First-principles data

[hybrid DFT (HSE06)] TiPtGa in P63/mmc (remark: doubtful: it includes the strain energy of another functional's geometry): E_f = -0.9 eV/atom
[SevenNet-0 (machine-learned potential)] Mg2Cd3Se2Te3 in Imm2, No. 44: E_f = -0.7 eV/atom